First-principles data

1. Bi2SO6 [C2/c], (001) surface, 3.9 Å film: HISS CBM depth below vacuum 1.99 eV